Simulation summary

We ran r²SCAN+rVV10 on HfCl4 adsorbed on a full inhibitor layer of butylphosphonic acid (bound by BuPO3H2 + OH* → PC4H10O3* + H2O; 3.4 per nm²) on amorphous MoO3 with 4.1 OH per nm² (a model of molybdenum's native oxide) (1.46 nm² cell) (remark: not checked against measurements; a structure isn't fully relaxed; includes a rearrangement of the surface; one patch of a glass that a learned potential made) and found that its molecular adsorption energy (negative if bound) is -1.37 eV.
We ran ωB97X-D3(BJ) on the ligand-exchange pathway from TiCl4 + AlI3 to TiCl3I + AlClI2 in the gas phase and found that its Ti-Cl distance (reacting bond in the first reactant) is 2.16 Å, its Ti-Cl Mayer bond order (reacting bond in the first reactant) is 1.20, its Hirshfeld charge on the Ti in the first reactant is 0.42 e, its Al-I distance (reacting bond in the second reactant) is 2.43 Å, its Al-I Mayer bond order (reacting bond in the second reactant) is 1.29 and its Hirshfeld charge on the Al in the second reactant is 0.35 e.
We ran rev-vdW-DF2 on the surface reaction MoO2_ads → MoO_ads + O_ads on Mo(110) with 10.7 × 10¹⁴ cm⁻² of preadsorbed O (cell cross-section 1.12 nm^2) (remark: this method missed its lab check on clean surfaces' barriers; the layer rearranges into a higher form than its reference, and a lower one may exist; the layer has a lower arrangement that the search missed; the barrier may be too high, as the path starts above the reactants' lowest state; the saddle has no imaginary mode on a rigid slab; the barrier may be too low, as DFT didn't follow the whole path) and found that its activation barrier from the adsorbed reactant is 0.88 eV.
When an uncharged 180° domain wall in a CuInP2S6-type monolayer of CuInP2S6 (at +4% biaxial strain, started between two rows of mobile ions, two walls per 4 cells) is calculated with PBEsol (remark: not checked against measurements; the wall may be at a saddle, and functionals differ widely), the wall energy (negative if stripes are preferred) is -21.62 meV/Å, the wall width (from the steepest gradient between rows) is 5.4 Å and the peak polar displacement between the walls as a share of the uniform layer's is 1.03.
When a Zn atom (bonded to 4 O; 2.58 Å from the defect) at interstitial H (charge -1; as a hydroxyl; nearest metals Zn at 2.3 Å, Zn at 2.4 Å, Ga at 2.5 Å, Zn at 2.5 Å and Zn at 2.6 Å) in amorphous Ga-Zn oxide (Ga:Zn = 1:5) is calculated with r2SCAN (remark: such values missed their lab check; a learned potential made the glass; it may ionize in a larger cell; metals trap two of the electrons, and in HSE06 such forms are almost never as stable as charge +1; includes a lasting rearrangement of the glass), the quadrupole coupling C_Q of ⁶⁷Zn is -14.0 MHz and the field-gradient asymmetry η is 0.50.
When germanium (space group Fd-3m) substitutionally doped with tin to 6.8×10²⁰ atoms/cm³ (1.56 atomic percent) (non-SOC calculation, ordered array of neutral impurities, host at its undoped r2SCAN lattice constants, conduction band edge defined at L) is calculated with HSE06 on r²SCAN geometries (remark: not checked against measurements), the shift on doping of the lowest level into which the conduction band edge splits is -0.003 eV, the spectral weight of the lowest level into which the conduction band edge splits is 74 %, the shift on doping of the second-lowest level into which the conduction band edge splits is 0.139 eV and the spectral weight of the second-lowest level into which the conduction band edge splits is 17 %.
When a surface O atom (bonded to 2 Hf, and to Hf of the adsorbate; 0.2 Å below the adsorbate-free surface's top heavy atom) beside the adsorbed product of the step O-H* + HfCl4 → O-HfCl3* + HCl on OH-terminated m-HfO2(001) (7.6 bridging OH nm⁻²) (coverage 0.95 × 10¹⁴ cm⁻²) is calculated with PBEsol ΔSCF on r²SCAN+rVV10 geometries (remark: its lab check passed, but had no case like this; the product may have lower forms), the core-level O 1s binding energy (from the vacuum level of the adsorbate-free surface, calibrated to one measured line) is 535.57 eV and the core-level O 1s binding-energy shift (relative to the substrate's own line) is 0.16 eV.
We ran ωB97X-D3(BJ) on gaseous YMe2(OH)⁺ (doublet, cation of: hydroxodimethylyttrium) and found that its shortest Y-C distance (center to ligand) is 2.273 Å, its longest Y-C distance (center to ligand) is 2.685 Å, its Y-O distance is 1.943 Å, its C-Y-C angle is 99 degrees, its smallest C-Y-O angle is 103 degrees and its largest C-Y-O angle is 109 degrees.
We ran LAK ΔSCF on r²SCAN geometries on a Zn atom (neighbours O at 1.88, 2.02 and 2.27 Å; H at 1.57 Å; nearest metal Zn at 3.11 Å; 1.57 Å from the defect) at an O vacancy holding two H (charge 0; as two H on metals; the missing O was bonded to 1 Ga and 3 Zn; nearest metals Ga at 1.8 Å, Zn at 2.0 Å, Zn at 2.2 Å, Zn at 2.2 Å and Ga at 3.0 Å) in amorphous phase of In-Ga-Zn-O with 1:3:2 cation stoichiometry (remark: not checked against measurements; a learned potential made the glass) and found that its core-level Zn 2p binding-energy shift (relative to its element's mean in the defect-free film) is 0.19 eV.
We ran ωB97M-V//ωB97X-D3(BJ) on Y(SH)⁻ formation through loss of neutral SH in DEA to gaseous Y(SH)2 (remark: not checked against measurements) and found that its thermochemical threshold energy at 0 K is 3.04 eV.
We ran LAK + Boltzmann transport with a constant relaxation time on LuMo6Se8 Chevrel phase (r2SCAN-relaxed structure) (remark: the same calculation in r2SCAN missed its lab check on Hall coefficients for a constant mean free path; the mean Hall coefficient's sign depends on the scattering that is assumed; so anisotropic that a polycrystal's value can lie far from the mean) and found that its ordinary weak-field Hall coefficient at 295 K (negative if electron-like) (field along a) is 13.7 ×10⁻¹⁰ m³/C, its ordinary weak-field Hall coefficient at 295 K (negative if electron-like) (field along c) is -22.0 ×10⁻¹⁰ m³/C and its ordinary weak-field Hall coefficient at 295 K (negative if electron-like) (averaged over directions) is 1.78 ×10⁻¹⁰ m³/C.
When 4H-SiC (P63mc) with Ga on 2.78% of the C sites (1.3×10²¹ cm⁻³) (periodic array of neutral dopants, site beside 4 Si (hexagonal), at the undoped r2SCAN lattice, site symmetry 3m, no spin-orbit coupling) is calculated with r2SCAN (remark: not checked against measurements; another form is close in energy, and other methods may prefer it), the shift of the conduction band edge on doping (aligned at the host's cores) is 0.006 eV, the spectral weight kept by the conduction band edge is 94 %, the share of the conduction band edge on Ga is 4.1 % and the spin splitting of the conduction band edge (minority minus majority) is 0.012 eV.
We ran PBEsol on interstitial O at the 1/2⟨110⟩ edge dislocation in Al (Fm-3m) (Burgers vector 1/2⟨110⟩, line along ⟨112⟩, glide plane (111), one defect per 9.8 Å of line) (remark: the same calculation in r2SCAN missed its lab check) and found that its binding energy to the dislocation (positive if they attract) is 0.17 eV.
When polar orthorhombic (Pca21) ZrO2 with Ge on 6.25% of the cation sites ((111) film at +2% biaxial strain, one quasi-random Zr30Ge2O64 cell) is calculated with r²SCAN+rVV10 (remark: the polar phase is strongly distorted), the volume per cation site is 34.47 Å³, the mean polar displacement of the anions from their fluorite sites is 0.197 Å and the mean in-plane stress (positive if tensile) is 4.3 GPa.
We ran RPBE//rev-vdW-DF2 on the reaction IrCl(CO)3(g) + SiH3CH3(g) → IrSi(s) + 3 CO(g) + H2(g) + CH3(g) + HCl(g) (remark: this method missed its lab check, putting depositions too far uphill) and found that its electronic reaction energy is 2.75 eV, its reaction free energy with each gas at 1 bar (200 °C) is -0.04 eV, its reaction free energy with each gas at 1 bar (300 °C) is -0.56 eV and its reaction free energy with each gas at 1 bar (400 °C) is -1.07 eV.
When the reaction SiBrI2* → SiI2* + Br* on Si-terminated C49-TiSi2(021) (axes a < c < b) is calculated with harmonic transition-state theory on optB88-vdW//rev-vdW-DF2 (remark: the same calculation in rev-vdW-DF2 missed its lab check on barriers; the surface itself rearranges; an adsorbate has partly split; the barrier may be far too high, as the path may not begin at the reactant's lowest pose; an earlier saddle may be higher), the log10 of the forward rate constant in s⁻¹ (200 °C) is 7.6, the log10 of the forward rate constant in s⁻¹ (300 °C) is 8.5 and the log10 of the forward rate constant in s⁻¹ (400 °C) is 9.2.
When the reaction Si-N + H2S → Si-SH + H-N of one molecule with one Si-N bond in a-SiCN:H with 39 at.% H (modeled as Si36N22C28H54) (arithmetic mean across 3 typical bonds) is calculated with rev-vdW-DF2 on r²SCAN+rVV10 geometries (remark: barely checked against measurements; the glass is a bond-switching model; probably about 0.2 eV too low, to judge by coupled cluster on molecules; many such bonds gave no path; at some sites the attacked bond doesn't fully break), the activation barrier (from the molecule's lowest state beside the bond) is 1.67 eV.
We ran rev-vdW-DF2//r²SCAN+rVV10 on adsorption structure of MoCl5 on dehydrated a-SiO2 bearing 1.4 free OH nm⁻² and strained, surface-exposed silicon atoms (coverage 0.69 per nm², reacted: split into MoCl4 (on O) and Cl (on Si), 1 Mo-Cl bond opened) (remark: the same calculation in r2SCAN+rVV10 missed its lab check; one small patch, and a learned potential made the glass; the surface is metastable, as it has a lower form; other products may be lower) and found that its reactive adsorption energy from the gas (negative if exothermic) is -2.72 eV.
We ran PBEsol (partly with r²SCAN force constants) + T-matrix and Boltzmann transport on a Sb substitutional on Ga in α-Ga2O3 (neutral defects, 1 × 10²⁰ cm⁻³, directionally averaged) (remark: the same calculation in r2SCAN missed its lab check) and found that its lattice thermal conductivity at 300 K (free paths limited by boundaries to 20 nm) is 5.18 W/(m K), its lattice thermal conductivity at 300 K (free paths limited by boundaries to 100 nm) is 7.62 W/(m K) and its lattice thermal conductivity at 300 K (free paths limited by boundaries to 1000 nm) is 10.9 W/(m K).
When the gas-phase reaction Ru(C6H6)(tmm) → Ru(tmm) + C6H6 (tmm: trimethylenemethane) is calculated with a collision-limit estimate on ωB97M(2)//PBE0-D3(BJ) with Lindemann falloff (remark: not checked against measurements; far from the other functionals), the log10 of an upper bound on the rate constant in s⁻¹ (300 °C, in 100 Pa of N2) is -12.2.
We ran PBE0-D3(BJ)//ωB97X-D3(BJ) on the gas-phase ion-pair formation e⁻ + IO2 → IO⁺ + O⁻ + e⁻ (remark: not checked against measurements) and found that its thermochemical threshold energy at 0 K is 10.71 eV.
We ran optB86b-vdW on monolayer SnSe2 on monolayer HfSe2 (parallel, AbC AbC stacking) (stacking notation starts at the bottom, capitals mark anions, common in-plane lattice imposed on the layers) (remark: not checked against measurements) and found that its valence band maximum relative to the vacuum above is -5.814 eV and its conduction band minimum relative to the vacuum above is -5.373 eV.
We ran r²SCAN-D4 on a saddle from the learned potential OrbMol-v2 on vapor-phase SiCl2 insertion into a bond of HfF4 producing Hf(SiCl2F)F3 (remark: not checked against measurements; DFT didn't confirm this saddle) and found that its transition-state electronic energy relative to the separated reactants (singlet path, step 2 of 2) is -57.6 kJ/mol.
We ran rev-vdW-DF2//r²SCAN+rVV10 on the reaction AsCl3(g) → AsCl2* + Cl* (dissociative adsorption) at two neighbouring rebonded atoms at a step's foot (bare Si and bare Si) on otherwise H-terminated Si(001)-(2×1) with rebonded SB steps (periodic surface cell, 4.73 nm²) (remark: not checked against measurements) and found that its adsorption energy before reaction (negative if bound) is -1.66 eV and its reaction energy (from the separated reactants to the product) is -3.24 eV.